With r2SCAN meta-GGA, we obtain for a Ga atom (bonded to 4 O; 3.65 Å from the defect) at an O vacancy holding one H (charge -1; as H on metal; the missing O was bonded to 2 In and 2 Zn; nearest metals Zn at 1.7 Å, Zn at 2.0 Å, In at 2.3 Å, In at 2.4 Å and Ga at 3.5 Å) in amorphous In-Ga-Zn oxide (In:Ga:Zn = 5:1:3) (remark: not checked against measurements; a learned potential made the glass; it may ionize in a larger cell; metals trap two of the electrons, and in HSE06 such forms are almost never as stable as charge +1; without the cell's charged background, about 0.2 eV higher per unit of positive charge; with the core hole its sign may differ) an initial-state Ga 1s core-level binding energy shift relative to the Ga average in the defect-free film of -0.04 eV and a Ga 1s binding energy shift without final-state effects, relative to the same atom in the absence of the defect of 0.00 eV.
Calculations on an ordered monolayer of the aminosilane C10H16F9NSi (O-H* + R-SiMe2(NMe2) → O-SiMe2R* + HNMe2, R = 1H,1H,2H,2H-perfluorohexyl) on α-quartz SiO2(0001) with 9.7 geminal silanols per nm² (2.44 molecules per nm², 2 per cell) with BEEF-vdW on rev-vdW-DF2 geometries (remark: not checked against measurements) yield a SAM formation energy per molecule vs the unfunctionalized surface and gas-phase precursor (negative if exothermic) of -0.88 eV.
Calculations on the gas-phase ion-pair formation e⁻ + ScCl2(NHtBu) → ScCl(NHtBu)⁺ + Cl⁻ + e⁻ with B2GP-PLYP-D3(BJ)//ωB97X-D3(BJ) (remark: not checked against measurements) yield an Eth (thermochemical, 0 K) of 7.60 eV.
Calculations on a Zn atom (with a share of the trapped electrons; neighbours O at 1.96, 2.01 and 2.01 Å; nearest metal Zn at 2.80 Å; 1.48 Å from the defect) at an O vacancy (charge 0; the missing O was bonded to 1 In and 3 Zn; nearest metals Zn at 1.5 Å, Zn at 1.5 Å, In at 2.1 Å, Zn at 2.5 Å and Zn at 3.0 Å) in a-In-Zn-O (cation ratio In:Zn = 1:3) with LAK ΔSCF on r2SCAN geometries (remark: not checked against measurements; a learned potential made the glass; it may ionize in a larger cell) yield a Zn 2p binding energy relative to the average for zinc in the defect-free film of -0.03 eV.
Calculations on Nb on the Al site in corundum (aluminum(III) oxide) (net spin 2 μB at charge 0 and 3 μB at charge -1) with HSE06 + one-dimensional multiphonon theory (remark: such values missed their lab check badly, and real capture can be far faster) yield an electron-capture cross section of the 0 charge state at 300 K, direct multiphonon process of 9.9e-17 cm², an electron-capture cross section of the 0 charge state at 150 K, direct multiphonon process of 1.2e-16 cm², an electron-capture cross section of the 0 charge state at 450 K, direct multiphonon process of 1.1e-16 cm², an electron capture coefficient Cn at 300 K by direct multiphonon capture, initial charge state 0 of 1.9e-09 cm³/s and an Ea of the electron capture cross section around 300 K, defect initially in charge state 0 of 0.00 eV.
With r2SCAN meta-GGA, we obtain for Ir diffusion by exchange with a vacancy in tungsten silicide in I4/mmm (on W's site, paired with a vacancy of W) (remark: not checked against measurements; an upper bound; activation energies built on it missed their lab check) a barrier to migration parallel to the (001) plane of 6.74 eV, an Em (3D), upper bound of 9.02 eV and a peak energy of the highest impurity–vacancy exchange step, measured from the most strongly bound impurity–vacancy pair of 4.25 eV.
With HSE06 on r2SCAN geometries, we obtain for a Ga atom (bonded to 4 O at 1.85 to 1.92 Å) in a-In–Ga–Zn–O with cation ratio In:Ga:Zn = 1:3:6 (defect-free, quenched sample 6) (remark: such values missed their lab check; a learned potential made the glass) a ⁷¹Ga QCC (C_Q) of 22.6 MHz.
With HSE06 hybrid DFT, we obtain for interstitial W in ordered Hf0.5Zr0.5O2 in P-1 (an ordered alloy) (remark: a lower state may be missing; this method missed its lab check) a lowest stable charge state q of -2 e.
With r2SCAN+rVV10, we obtain for the etch step (*Ge)GeCl3 + HF(g) → *GeH + GeCl3F(g) (HF breaking the last Ge-Ge back bond) on Ge(111):H (1 H per top Ge) (1.25 nm² cell) a bond length d_Ge–H in the product for the bond formed in the reaction of 1.54 angstrom.
Calculations on SiH4 adsorbed on Co/Si-terminated CoSi(100) precovered with 3.2 Me-amd per nm² (1.56 nm² cell, Me-amd: N,N'-dimethylacetamidinate) with r2SCAN+rVV10//rev-vdW-DF2 (remark: the same calculation in rev-vdW-DF2 missed its lab check on clean surfaces; it may split as it lands; the layer has a lower arrangement that the search missed; the slab's lower magnetic state isn't used; the clean surface's cell may differ in width) yield an E_ads − E_ads(clean surface), positive if weaker of 0.18 eV.
With PBEsol ΔSCF on r2SCAN+rVV10 geometries, we obtain for a C atom (in C12H33HfN4; bonded to 3 H and C; one of 4 alike) of reacted Hf(NEtMe)4 (turned into C12H33HfN4 (with H from the slab, on Ga and O)) on a-InGaZnO4 with OH coverage of 6.9 nm⁻² (coverage 0.43 per nm²) (remark: its lab check passed, but had no case like this; one small patch, and a learned potential made the glass; the surface is metastable, as it has a lower form; other products may be lower) a BE(C 1s) relative to E_vac of the surface prior to adsorption (single-line experimental calibration) of 289.68 eV.
Calculations on CHC(CH)N(ads) → CHCCH(ads) + N(ads) on CoSi2(110) with mixed Co/Si termination with rev-vdW-DF2 (remark: this method missed its lab check; the surface itself rearranges) yield a reaction barrier measured from the adsorbed reactant of 1.80 eV.
With r2SCAN on r2SCAN+rVV10 geometries, we obtain for a surface Ga atom (bonded to 3 N, and to O of the adsorbate; 0.1 Å below the adsorbate-free surface's top heavy atom) beside intact adsorbed H2O2 on bare GaN(10-10) (coverage 1.01 per nm²) (remark: at best metastable, as a reacted form is lower) a ground-state Bader charge of Ga of 1.63 e and a Ga Bader charge (core-hole state, incl. hole charge) of 1.95 e.
Calculations on hydrolysis of the Si–N bond in the silicon nitride cluster model Si(OH)3-NHSiH3 by water in aqueous solution (4 further explicit waters, in pure water, associative path) with r2SCAN-D4/SMD//B3LYP-D4 (remark: this method missed its lab check; ωB97M-V's Si-N barriers are far below those from measured etch rates) yield an activation free energy at 25 °C (largest rise from the reactants or any earlier minimum) of 68.4 kJ/mol and a decadic logarithm of the Eyring–Polanyi rate per bond in s⁻¹ at 25 °C in neat water of 0.8.
With DD-PBE0 on HSE06 geometries, we obtain for Si on Hf's site next to interstitial H in HfSiO4 in I41/amd (charge +2, spin 1/2, about C1 symmetry, nucleus: O with 1 Si at 1.67 Å and 1 Hf at 2.15 Å, with the most spin) an isotropic hyperfine parameter a for ¹⁷O of -49.9 MHz, a ¹⁷O anisotropic HFCC A_aniso (A∥ = A_iso + 2A_aniso) of -119 MHz, a ¹⁷O CQ of -13.0 MHz and a site spin magnetisation (Voronoi-cell integration) of 0.765 electrons.
Calculations on an ordered alloy with Te substituting for 1 of 8 N atoms in aluminium nitride in P63mc (wurtzite structure, neutral Al8N7Te cell of symmetry P3m1, in tension along [0001], other stresses relaxed) with r2SCAN meta-GGA yield a length of the most stretched Al–N bond at 8.8% tensile strain of 2.363 angstrom.
Calculations on SiMe3(NMe2) adsorbed on β-Si3N4(0001) with 6.0 Si-H and 6.0 NH per nm² (coverage 0.67 per nm², intact) with RPBE-D3//r2SCAN+rVV10 (remark: not checked against measurements) yield an adsorption energy, defined as E(adsorbate/surface) − E(surface) − E(free adsorbate) of -0.62 eV.
With r2SCAN ΔSCF, we obtain for an added O atom (bonded to 6 Ti at 2.17 to 2.21 Å; 4.3 Å into the electrode from the electrode's outer plane) at O on N's site (4.3 Å into the electrode from the electrode's outer plane) in a stack of amorphous Al2O3 film with TiN(001) top and bottom electrodes and 5.2 × 10¹⁴ cm⁻² of extra oxygen (remark: atoms' shifts narrowly missed their lab check; one small model of the interface; the stack has a lower, rebuilt form) an O 1s core-electron binding energy (CEBE) from the Fermi level, with one-line calibration to experiment of 531.56 eV.
Calculations on loss of a (CH3)3CN ligand from adsorbed Mo((CH3)3CN)2Cl2 to give adsorbed Mo((CH3)3CN)Cl2 and adsorbed (CH3)3CN on Mo(110) carrying 14.3 Zn per nm² (1.75 nm² cell) with harmonic transition-state theory on rev-vdW-DF2 (remark: this method missed its lab check on clean surfaces' barriers; the barrier may be far too high, as the top wasn't joined to the reactant; no saddle, as the path falls straight to the products; may be too fast, as any rise to the separated fragments isn't counted) yield a log₁₀ of the surface reaction probability per collision from the gas phase at 300 °C of -5.1.
With r2SCAN with HSE06 band edges, we obtain for interstitial N in cubic Sc2O3 in Ia-3 (in the growth that favours it most, with chemical potentials relative to the elements of -1.03 eV for N) (remark: a lower state may be missing; not checked against measurements) a formation energy at the VBM for charge state +3 of 0.78 eV, a formation energy at the VBM for charge state +2 of 1.57 eV, a formation energy at the VBM for charge state +1 of 3.44 eV, a formation energy at the VBM for charge state 0 of 5.42 eV, a formation energy at the VBM for charge state -1 of 8.19 eV and a formation energy at the VBM for charge state -2 of 12.03 eV.
Calculations on Cl hopping between interstitial positions in rhodium monosilicide in Pnma (at rest Cl takes a site of Si and pushes that atom out, in the fastest direction, along [010], under 1 bar of Cl2, as if the solution stayed dilute and no compound formed) with r2SCAN+rVV10 + harmonic transition-state theory on rescaled r2SCAN geometries and vibrations (remark: not checked against measurements; the small cell strains the saddle, raising its energy; one hop wasn't confirmed by a DFT saddle, so a barrier may be higher) yield a log₁₀ of the permeability Φ (atoms m⁻¹ s⁻¹) at 100 °C of -65.3, a log₁₀ of the permeability Φ (atoms m⁻¹ s⁻¹) at 400 °C of -28.3 and a log₁₀ of the permeability Φ (atoms m⁻¹ s⁻¹) at 800 °C of -11.1.
With PBEsol ΔSCF on r2SCAN geometries, we obtain for Al on La's site next to F on O's site in hexagonal La2O3 in P-3m1 (charge +1, on the O site with 6 La at 2.73 Å, atom: Al with 4 O at 1.80 to 1.81 Å, part of the defect) (remark: such values missed their lab check, which had only other elements) an Al 2p binding energy minus that of aluminum substituting for lanthanum in charge state 0 of 0.08 eV.
Calculations on interstitial H near the interface of pseudomorphic Ge on Si(001) (6.8 Å into the Si from interface 1, bonded to 2 Si at charge +1, bonded to 1 Si at charge -1, Fermi level at the VBM of Ge, against H2 molecules) with r2SCAN meta-GGA (remark: one site in one model; not checked against measurements) yield a formation energy of the defect with charge q = +1 of 1.98 eV, a formation energy of the defect with charge q = 0 of 1.70 eV and a formation energy of the defect with charge q = -1 of 1.27 eV.
With DD-r2SCAN, we obtain for Be on B's site next to interstitial H in BN in F-43m (in its lowest form at each charge) (remark: not checked against measurements) a P_min (q = 0), lowest principal value of the elastic dipole tensor Pij (P > 0 for expansion) of 7.8 eV, a median of the three elastic dipole tensor eigenvalues for the defect with charge 0 (positive when the crystal tends to expand) of 13.3 eV and a P1 in the 0 charge state (elastic dipole principal values ordered P1 ≥ P2 ≥ P3, positive for dilatation of the crystal) of 18.0 eV.